First-principles data

| compound | symmetry | case | functional | result |
|---|---|---|---|---|
| CuZn2GaTe4 | I-42m | +1.6% (100) biaxial strain | DFT (r2SCAN) | computed bandgap energy 1.01 eV |
| MgCrO4 | Cmcm | - | DFT (PBEsol) | isotropic shear modulus μ (Hill approximation) 44.04 GPa; polycrystalline Young's modulus (Hill) 108.5 GPa; VRH Poisson's ratio 0.231; vL (polycrystal) 6.263 km/s; polycrystalline transverse sound velocity 3.703 km/s |
| MgTa2Sn | P4/mmm | cell parameters taken from MgZr2Sn | rMS-RPBEl | computed bandgap energy 0.00 eV |
| MgAu2F8 | C2/m | -4.5% biaxial strain in the (001) plane | HSE06+D3(BJ) | computed bandgap energy 4.15 eV |